Crystal  System  Functional  Remark  Result
reaction Rh(MeCp)* + O* → Rh(cyclo[C(CH2)CHCHCHCH])* + OH* on Rh(100)  -  optB88-vdW//rev-vdW-DF2  this method puts whole depositions too far uphill; a ligand is bound by another atom than usual; an adsorbate's ring lies on the surface, and has nearly left its metal  energy change of the surface reaction, each species adsorbed on its own -0.47 eV
the reaction TiF2* + H* → TiF* + HF* on Si/Ti-terminated C54-TiSi2(131) (axes a < b < c)  -  rev-vdW-DF2  this method puts whole depositions too far uphill  energy change of the surface reaction, each species adsorbed on its own 2.39 eV
amorphous SiO2 with 1.4 × 10¹⁴ free OH groups/cm²  etch step (*O)3SiF + HF(g) + H2O(g) → (*O)2SiF2 + *OH + H2O(g) (HF breaking the Si-O back bond, with H2O as the proton's relay), Si site, starting coordination 1 F (1.58 Å) + 3 O (1.63, 1.63, 1.65 Å), rupture of the 1.65 Å bond, lateral cell area 1.45 nm²  r2SCAN+rVV10  not checked against measurements; one patch of a glass that a learned potential made; one site of one small amorphous model; other bonds change too; the surface is metastable, as it has a lower form  energy of the separated products relative to the separated reactants -2.12 eV; reaction energy ΔEr (free reactants to adsorbed products, desorption excluded) -2.65 eV; E_des of the gaseous product 0.53 eV
Hf(CH2)(ads) → Hf(ads) + CH2(ads) on HfSi(210) (b < c < a), Si termination  -  optB88-vdW//rev-vdW-DF2  this method puts whole depositions too far uphill  energy change of the surface reaction, each species adsorbed on its own 0.43 eV
decomposition of chemisorbed or physisorbed CHCC to surface-bound CCC and H on Co/Si-terminated CoSi2(110)  -  r2SCAN+rVV10//rev-vdW-DF2  not checked against measurements  energy change of the surface reaction, each species adsorbed on its own 0.82 eV
OC(O)CHC(O)O(a) → OC(O)CC(O)O(a) + H(a) on the Pt(111) facet  -  optB88-vdW//rev-vdW-DF2  not checked against measurements  energy change of the surface reaction, each species adsorbed on its own 0.17 eV
GeSe with an amorphous structure  reaction Ge-Se + HCl → Ge-Cl + H-Se of one molecule with one Ge-Se bond, for a representative 2.4 Å Ge–Se bond, attacked Ge coordinated by 2 Se and 2 Ge, leaving Se by 2 Ge, Ge–Se–Ge angle 96°  rev-vdW-DF2 on r2SCAN+rVV10 geometries  the same calculation in r2SCAN+rVV10 missed its lab check on reaction energies; a learned potential made the glass; the attacked bond doesn't fully break  energy of reaction from the separated gas molecule and glass, negative when energetically favored 0.83 eV
SnO2 with an amorphous structure  reaction Sn-O + CH3OH → Sn-OCH3 + H-O of one molecule with one Sn-O bond, attack at the Sn of one SnO6 unit, 2.13 Å bond taken as typical, leaving O shared by 3 Sn at 99° and 105° to this bond  PBE0-D3(BJ) on r2SCAN+rVV10 geometries  the same calculation in r2SCAN+rVV10 missed its lab check on reaction energies; a learned potential made the glass; other bonds change too; the search is unsure in glasses with a metal; the molecule falls apart with no barrier; the attacked bond doesn't fully break; includes a lasting rearrangement of the glass  energy of reaction from the separated gas molecule and glass, negative when energetically favored 1.68 eV